Simulation summary

* SiO2 glass with six Si atoms per OH group (represented by Si36O75H6), one HCl molecule, TS geometry at one supercell's bottleneck, centred 0.51 Å from the nearest atom of the empty host, with a closest H–O contact of 1.60 Å: r²SCAN+rVV10 (remark: the glass is a bond-switching model; the top is approximate, as no saddle converged) harmonic wavenumber of the guest with the glass held still (highest mode) 2400 cm-1, harmonic wavenumber of the guest with the glass held still (2nd highest mode) 640 cm-1, harmonic wavenumber of the guest with the glass held still (3rd highest mode) 510 cm-1, harmonic wavenumber of the guest with the glass held still (4th highest mode) 220 cm-1, harmonic wavenumber of the guest with the glass held still (5th highest mode) 90 cm-1
* amorphous indium zinc oxide with an atomic In:Zn ratio of 1:1, In atom (with a share of the trapped electrons; neighbours O at 2.09, 2.10, 2.14 and 2.19 Å; nearest metal In at 2.95 Å; 3.92 Å from the defect) at interstitial H (charge -1; as a hydroxyl; nearest metals In at 2.6 Å, In at 2.6 Å, Zn at 2.7 Å, In at 2.7 Å and In at 2.9 Å): r²SCAN ΔSCF (remark: not checked against measurements; a learned potential made the glass; it may ionize in a larger cell; metals trap two of the electrons, and in HSE06 such forms are almost never as stable as charge +1; without the cell's charged background, about 0.2 eV higher per unit of positive charge) core-level In 3d binding-energy shift (relative to its element's mean in the defect-free film) -0.03 eV
* PCl3 adsorbed on hydroxylated monoclinic HfO2(-111) with 2.3 × 10¹⁴ terminal and 2.3 × 10¹⁴ bridging OH per cm², coverage 0.76 per nm², reacted: split into PCl2 (on Hf and O) and Cl (on Hf), 1 P-Cl bond opened: r²SCAN+rVV10 (remark: not checked against measurements; other products may be lower) reactive adsorption energy from the gas (negative if exothermic) -2.68 eV
* gaseous GeMe(SiH3), name: methyl(silyl)germanium: r²SCAN-D4//ωB97X-D3(BJ) (remark: not checked against measurements) vertical ionization energy 8.12 eV, adiabatic ionization energy 7.60 eV, vertical electron affinity 1.31 eV, adiabatic electron affinity 1.49 eV, anion vertical detachment energy 1.56 eV
* C (Fd-3m), N on C's site next to O on C's site, charge +1, atom: N with 3 C at 1.46 Å, part of the defect: HSE06 ΔSCF on r²SCAN geometries (remark: such values missed their lab check) core-level N 1s binding-energy shift (relative to N on C's site at charge +1) -3.48 eV
* OH* → H* + O* on W(110): harmonic transition-state theory on optB88-vdW//rev-vdW-DF2 (remark: the same calculation in rev-vdW-DF2 missed its lab check on barriers) log10 of the forward rate constant in s⁻¹ (200 °C) 8.6, log10 of the forward rate constant in s⁻¹ (300 °C) 9.4, log10 of the forward rate constant in s⁻¹ (400 °C) 10.0, log10 of the backward rate constant in s⁻¹ (300 °C, per site at unit coverages) -2.4
* Ti(OtBu)4 adsorbed on α-cristobalite SiO2(101) with 4.9 single silanols per nm², molecular adsorbate, areal density 0.61 nm⁻²: r²SCAN+rVV10 net Bader charge on the adsorbate 0.09 e, vacuum level shift on adsorption -1.13 eV
* clean Co(0001) surface, band of the S-C stretch of CH2 bonded to C and S (mixed with the skeletal bend at CH2 bonded to C and S; one mode per cell) at the reacting site after the step EtSH → SEt* + H* (EtSH dissociates at a bond to H), slab model with a cell area of 0.8 nm²: rev-vdW-DF2 (remark: the product may have lower forms) mean length of the stretching bonds 1.860 Å
* antipolar orthorhombic (Pbca) ZrO2 with Ge on 6.25% of the cation sites, with the dopants filling adjacent cation planes in turn, normal to the polar phase's c axis, stress-free, Zr30Ge2O64 cell: HSE06 on r²SCAN+rVV10 geometries (remark: not checked against measurements) calculated band gap (counting any defect levels) 4.91 eV
* gaseous Ga(OSiH3)⁺, doublet, cation of: (siloxo)gallium: ωB97X-D3(BJ) zero-point energy 0.789 eV, lowest harmonic wavenumber 48 cm-1, highest harmonic wavenumber 2321 cm-1
* clean Mo(110) surface, reaction Ru(tmm)(CO)3 → Ru(tmm)(CO)3* (between the inhibitors; Ru(tmm)(CO)3 = tricarbonyl(trimethylenemethane)ruthenium) at a full inhibitor layer of bis(dimethylamino)dimethylsilane (bound by SiMe2(NMe2)2 → SiC6H17N2* + ½ H2; 2.0 per nm²), 1.54 nm² periodic slab model: optB88-vdW//r²SCAN+rVV10 (remark: not checked against measurements; the inhibitors move aside, over an unknown barrier) reaction energy (from the separated reactants to the adsorbed products) -3.22 eV
* the gas-phase dissociative ionization e⁻ + WCl4(OH) → WCl4⁺ + OH + 2 e⁻: PBE0-D3(BJ)//ωB97X-D3(BJ) (remark: not checked against measurements) thermochemical threshold energy at 0 K 11.55 eV
* Cu (Fm-3m), adsorbed F* on the (100) facet, F bound to 4 terrace Cu midway between steps, F–F spacing 7.6 Å parallel to the steps, which run along [011] between 11.4 Å terraces on non-reconstructed vicinal (9 -1 1): GGA-PBEsol (remark: converged only to about 0.04 eV) change in the work function from the clean surface's 0.16 eV
* SiC (P63mc), Ga on Si's site at the C core of the basal 90° Shockley partial, 4H polytype, Burgers vector 1/3⟨1-100⟩, line along ⟨11-20⟩, glide plane (0001), core structure: glide set, with the double-period reconstruction, one defect per 12.3 Å of line: r²SCAN (remark: this method missed its lab check in Si) binding energy to the dislocation (positive if they attract, Fermi level 0.48 eV above the valence band) 0.50 eV, binding energy to the dislocation (positive if they attract, Fermi level 2.4 eV above the valence band) 0.50 eV
* gaseous POCl3: PBE0-D3(BJ) dipole moment 2.46 D, HOMO energy -9.48 eV, calculated HOMO-LUMO gap 7.48 eV, zero-point energy 25.8 kJ/mol, standard entropy at 298 K 325 J/(mol K), harmonic wavenumber of the strongest infrared band 594 cm-1
* freestanding (01-12)-oriented α-Ga2O3 (corundum structure, R-3c) film 8 cation layers thick, indices for (a, b, c) = (5.0, 5.0, 13.4) Å, 3 H2O(ads) per 27 Å² on each side: r²SCAN+rVV10 (remark: the same calculation in HSE06 missed its lab check; some molecules are loosely bound and turn easily; sensitive to the arrangement of H; the k-mesh can miss a band edge) ionisation energy (from the bulk band edge, mean of both faces) 8.31 eV
* the gas-phase dissociative electron attachment e⁻ + InF(OH)2 → InF(OH) + OH⁻: B2GP-PLYP-D3(BJ)//ωB97X-D3(BJ) (remark: not checked against measurements) thermochemical threshold energy at 0 K 1.71 eV
* V2AlC MAX phase: PBEsol + Boltzmann transport (remark: the same calculation in r2SCAN missed its lab check) phonon-limited resistivity at 673 K (along a) 32.5 μΩ cm, phonon-limited resistivity at 673 K (along c) 124 μΩ cm, phonon-limited resistivity at 673 K (averaged over directions) 43.1 μΩ cm
* the gas-phase dissociative electron attachment e⁻ + CrOF2 → CrF2 + O⁻: ωB97M-V//ωB97X-D3(BJ) (remark: not checked against measurements; unsure, as CCSD(T) disagrees) thermochemical threshold energy at 0 K 3.11 eV
* RuAl (Pm-3m), in uniaxial strain normal to (110), lateral lattice held: GGA-PBEsol (remark: past the first instability in r2SCAN) true tensile stress (at 18% tensile strain) 35.8 GPa, true tensile stress (at 21% tensile strain) 37.4 GPa, true tensile stress (at 24% tensile strain) 38.2 GPa, true tensile stress (at 27% tensile strain) 38.3 GPa, true tensile stress (at 30% tensile strain) 37.7 GPa, true tensile stress (at 33% tensile strain) 36.6 GPa
* reaction RhCl(CO)2* + Si* → Rh(CO)2* + SiCl* on Si-terminated MnP-type RhSi(011) (axes b < a < c): r²SCAN+rVV10//rev-vdW-DF2 (remark: the same calculation in rev-vdW-DF2 missed its lab check) activation barrier from the separately adsorbed reactants 0.92 eV
* amorphous indium zinc oxide with an atomic In:Zn ratio of 2:1, In atom (neighbours O at 2.08, 2.10, 2.10, 2.14 and 2.33 Å; nearest metal Zn at 3.13 Å; 2.52 Å from the defect) at an O vacancy (charge +1; the missing O was bonded to 4 In; nearest metals In at 1.7 Å, In at 2.4 Å, In at 2.5 Å, In at 2.8 Å and Zn at 3.6 Å): LAK on r²SCAN geometries (remark: not checked against measurements; a learned potential made the glass; it may ionize in a larger cell; the isotropic part lacks core polarization; this form is never the stable one in HSE06) isotropic ¹¹⁵In hyperfine coupling 23.3 MHz, principal ¹¹⁵In hyperfine value (smallest in size) 21.2 MHz, principal ¹¹⁵In hyperfine value (middle in size) 21.3 MHz, principal ¹¹⁵In hyperfine value (largest in size) 27.3 MHz
* AlCl3 crystal, sheet structure in C2/m, primitive cell of 2 formula units: r²SCAN+rVV10//rev-vdW-DF2 (remark: the same calculation in rev-vdW-DF2 missed its lab check on differences between like compounds; melting and decomposition are ignored) log10 of the vapor pressure in Pa (25 °C) -4.4, log10 of the vapor pressure in Pa (100 °C) 0.1, log10 of the vapor pressure in Pa (150 °C) 2.3, log10 of the vapor pressure in Pa (200 °C) 3.9, sublimation temperature at a vapor pressure of 1 Torr 419 K
* clean (10-10) surface of AlN, O atom (bonded to H and C; donating an H bond to N) of intact adsorbed acetic acid, θ = 1.08 nm⁻²: HSE06 ΔSCF on r²SCAN+rVV10 geometries (remark: not checked against measurements; at best metastable, as a reacted form is lower) core-level O 1s binding-energy shift (relative to O bonded to H and C in gaseous AcOH) -3.89 eV